DFT results

Crystal  Space group  Case  Theory  Remark  Result
MgCd6Te7  Cm, monoclinic  Ga substituting for Cd (Ga_Cd) (site 3 of 3), 1 in 12  GGA-PBEsol  doubtful: it relaxed to a cell whose proportions differ from the given one's by over 8%  ΔE_sub 0.93 eV
K2TlVSe4  I-42m  (001) surface, 15.3 Å film  BEEF-vdW  -  ionisation energy 5.58 eV